rupture of the Si–N linkage of Si(NHSiH₃)₂(OH)–NHSiH₃ (a molecular model of silicon nitride) by HF and H₃O⁺ acting together in water, with 3 extra water molecules treated explicitly, 1 mol L⁻¹ preassembled etchant, via an associative pathway | ωB97M-V/C-PCM//B3LYP-D4 (remark: this method missed its lab check) | ΔGPC relative to isolated reactants (T = 25 °C) -68.9 kJ/mol
combined attack of HF and H₃O⁺ on a Si(OSiH₃)(OH)F-OSiH₃ cluster representing SiO₂ with Si–O bond rupture in aqueous medium, with 3 extra water molecules treated explicitly, 1 mol L⁻¹ preassembled etchant, via an associative pathway | DLPNO-CCSD(T)/CBS//B3LYP-D4 plus ωB97M-V/SMD solvation (remark: this method missed its lab check) | ΔGPC relative to isolated reactants (T = 25 °C) 22.7 kJ/mol
HF₂⁻ attack in aqueous solution that breaks the Si–Si bond of Si(OH)F-Si on a (100)-type edge of a ten-atom silicon cage passivated with hydrogen, associative pathway, 3 additional explicit waters, etchant concentration 1 mol/L | PBE0-D3(BJ)/SMD//B3LYP-D4 (remark: this method missed its lab check) | ΔGPC relative to isolated reactants (T = 25 °C) -71.6 kJ/mol
the aqueous cleavage of the Ge-O bond of GeCl3-OGeH3 (a cluster model of GeO2) by acid hydrolysis with H3O⁺, 3 further explicit waters, etchant at 1 mol/L, associative path | ωB97M-V/C-PCM//B3LYP-D4 (remark: this method missed its lab check) | ΔGPC relative to isolated reactants (T = 25 °C) 45.9 kJ/mol
reaction of H₃O⁺(aq) with the GeO₂ model cluster GeCl₂(OH)-OGeH₃ that hydrolyzes the Ge–O bond, associative pathway, 3 additional explicit waters, etchant concentration 1 mol/L | LC-ωPBE-D3(BJ)/SMD//B3LYP-D4 (remark: this method missed its lab check) | ΔGPC relative to isolated reactants (T = 25 °C) 36.0 kJ/mol
the aqueous cleavage of the In-Sb bond of InCl2(H2O)-SbH2 (a cluster model of InSb) by H3PO4, 3 further explicit waters, etchant at 1 mol/L, a path on which the metal first binds the new group | ωB97M-V/C-PCM//B3LYP-D4 (remark: this method missed its lab check; includes the metal's uptake of water; the metal may hold too few waters) | ΔGPC relative to isolated reactants (T = 25 °C) 33.8 kJ/mol
wet-etch step in which aqueous H₂O₂ breaks the W-O bond of the WO₃ cluster model WO₂(OH)-OWO₂OH while keeping its own O-O bond, 3 additional explicit water molecules, 1 M etchant, pathway in which the metal first binds the incoming group | LC-ωPBE-D3(BJ)/SMD//B3LYP-D4 (remark: this method missed its lab check; includes the metal's uptake of water; the metal may hold too few waters; forms with a further bridge, which can be much lower, were left out) | ΔGPC relative to isolated reactants (T = 25 °C) -3.6 kJ/mol
the aqueous cleavage of the Si-O bond of SiF2-O in the ring SiF2O(SiH2O)3 (a cluster model of SiO2) by water, 3 further explicit waters, in pure water, associative path | ωB97M-V/SMD//B3LYP-D4 (remark: this method missed its lab check) | ΔGPC relative to isolated reactants (T = 25 °C) 23.9 kJ/mol
aqueous cleavage of the Al-O bond of Al(OH)2(H2O)-OSi(OH)3 (a cluster model of a silicate of Al) by acetic acid, 3 additional explicit water molecules, 1 M etchant, pathway in which the metal first binds the incoming group | ωB97M-V/SMD//B3LYP-D4 (remark: this method missed its lab check; includes the metal's uptake of water; the metal may hold too few waters; forms with a further bridge, which can be much lower, were left out) | ΔGPC relative to isolated reactants (T = 25 °C) 4.4 kJ/mol
Si–N bond-breaking reaction between HF and Si(NH₂)(OH)₂-N(SiH₃)₂ (silicon nitride in the cluster approximation) under aqueous conditions, associative pathway, 3 additional explicit waters, etchant concentration 1 mol/L | LC-ωPBE-D3(BJ)/SMD//B3LYP-D4 (remark: this method missed its lab check) | ΔGPC relative to isolated reactants (T = 25 °C) -64.6 kJ/mol
Ge–Si bond oxidation in Ge(SiH₃)₂(OH)-SiH₃ (SiGe model cluster) by aqueous HO₂⁻, 3 extra explicit H2O, [etchant] = 1 M, multistep oxidation pathway | PBE0-D3(BJ)/SMD//B3LYP-D4 (remark: this method missed its lab check) | ΔGPC relative to isolated reactants (T = 25 °C) -424.8 kJ/mol
the aqueous cleavage of the Ge-Si bond of Ge(SiH3)(OH)2-SiH3 (a cluster model of SiGe) by F⁻ with NH4⁺, 3 further explicit waters, etchant at 1 mol/L, its parts already together, associative path | LC-ωPBE-D3(BJ)/SMD//B3LYP-D4 (remark: this method missed its lab check) | ΔGPC relative to isolated reactants (T = 25 °C) 9.1 kJ/mol
rupture of the Si–N linkage of SiF₃–NHSiH₃ (a molecular model of silicon nitride) by HF and H₃O⁺ acting together in water, with 3 extra water molecules treated explicitly, 1 mol L⁻¹ preassembled etchant, via an associative pathway | DLPNO-CCSD(T)/CBS//B3LYP-D4 plus ωB97M-V/SMD solvation (remark: this method missed its lab check; a structure keeps a stray imaginary mode) | ΔGPC relative to isolated reactants (T = 25 °C) -71.6 kJ/mol
splitting by OH⁻ dissolved in water of the Si-Si bond between adjacent SiH₂ units of the ring SiH₂(SiH₂)₅ (a cluster standing in for amorphous silicon), associative pathway, 3 additional explicit waters, etchant concentration 1 mol/L | r2SCAN-D4/SMD//B3LYP-D4 (remark: this method missed its lab check) | ΔGPC relative to isolated reactants (T = 25 °C) -52.8 kJ/mol
NH₃-promoted aqueous hydrolysis of the Si-Si bond of SiH(SiH₃)₂-SiH₃ (Si cluster model), associative pathway, 3 additional explicit waters, etchant concentration 1 mol/L | PBE0-D3(BJ)/SMD//B3LYP-D4 (remark: this method missed its lab check) | ΔGPC relative to isolated reactants (T = 25 °C) -15.3 kJ/mol
Si–Si bond scission by OH⁻ in water for the silicon model cluster Si(OH)₃–SiH₃, 1 further explicit water, etchant at 1 mol/L, associative path | ωB97M-V/C-PCM//B3LYP-D4 (remark: this method missed its lab check; with so few waters the separated reactants lie too high, so the etchant seems too reactive) | ΔGPC relative to isolated reactants (T = 25 °C) -146.8 kJ/mol